According to r²SCAN+rVV10, the etch step (*Si)(*SiH)2Si(OH) + H2O(g) + H2O(g) → (*Si)(*SiH)Si(OH)2 + *SiH2 + H2O(g) (H2O breaking the Si-Si chain bond, with a second H2O as the proton's relay) on hydrogen-terminated silicon (110) with one Si-H bond per top-layer atom (cell area 1.25 nm²) has a change in outward dipole moment per cell from the initial surface to the transition state of 0.36 e Å and an outward dipole difference per cell, μ_final − μ_initial, between the surfaces after and before the step, with any gaseous product desorbed of 0.12 e Å.
At the r²SCAN+rVV10 level, the etch step (*O)3SiF + SF4(g) → (*O)2SiF2 + *OSF3 (SF4 breaking the Si-O back bond) on α-cristobalite SiO2(101) at a single-silanol coverage of 4.9 groups/nm² (cell area 1.63 nm²) shows a change in the slab's outward dipole per simulation cell from the unreacted surface to the products before desorption of -0.12 e Å.